Computed values

When hexagonal Pt3SrSi2 (P6/mmm, #191) is calculated with optB88-vdW, the ΔE_f is -0.80 eV atom⁻¹. When In2Al3As3P2 (R3m) is calculated with DFT (r2SCAN), the ΔE_f is -0.54 eV atom⁻¹. When orthorhombic BaO4Br2 (Ccce, #68) is calculated with r2SCAN+D3(BJ)-ATM, the ΔE_f is -0.94 eV atom⁻¹. We ran hybrid DFT (HSE06) on tetragonal ZnLi3 (P4/mmm, #123) (remark: doubtful: it relaxed to a cell whose proportions differ from the given one's by over 8%) and found that its ΔE_f is -0.07 eV atom⁻¹. When cubic Co2Mo (Fd-3m, #227) is calculated with SevenNet-0 (machine-learned potential), the ΔE_f is -0.07 eV atom⁻¹. When IrPdSi2 (Pmc21) is calculated with PET-OMat-S (machine-learned potential), the ΔE_f is -0.63 eV atom⁻¹. When monoclinic Ge2S3Se (Cm, #8) is calculated with rVV10, the ΔE_f is -0.32 eV atom⁻¹. We ran DFT (LDA) on PdPtNiSi3 (R3m) (remark: doubtful: it includes the strain energy of another functional's geometry) and found that its ΔE_f is -0.44 eV atom⁻¹.